Computed values

Within HSE06-D3(BJ)//r2SCAN+rVV10 with a CCSD(T) cluster correction, the etch step (*O)2SiF2 + HF(g) + NH3(g) → (*O)SiF3 + *OH + NH3(g) (HF breaking the Si-O back bond, with NH3 as the proton's relay) on amorphous SiO2 with 4.1 F per nm² (at the Si that starts bonded to F at 1.56, F at 1.58, O at 1.60 and O at 1.61 Å, whose 1.61 Å bond breaks, 1.45 nm² cell) (remark: not checked against measurements; a lower adsorbed state, with the proton already passed, may exist; one patch of a glass that a learned potential made; one site of one small amorphous model; the surface is metastable, as it has a lower form) is found to have an E_coads (both molecules before reaction, negative when bound) of -1.07 eV.